First-principles data

crystal & symmetry & case & method & remark & result \\
\hline
Hf2Ti2SSe7 & P3m1 & neutral Ti-on-Hf antisite (next to 3 S and 3 Se), 36-atom cell & HSE06+D3(BJ) & - & density of states within about 0.4 eV of the Fermi level 0.068 states/eV per atom \\
orthorhombic AuCu6Ga & #38 & - & r2SCAN meta-GGA & - & calculated band gap 0.00 eV \\
orthorhombic TaNbFe2B2 & #38 & Co-on-Fe substitution (next to 1 B, 4 Fe, 1 Nb and 4 Ta), 1/10 substitution & r2SCAN meta-GGA & - & substitution energy -0.14 eV \\
Ac4CoCl5 & Immm & (100) surface, 4.0 Å film & vdW-DF2 & doubtful: it includes the strain energy of another functional's geometry & surface energy 0.49 J/m² \\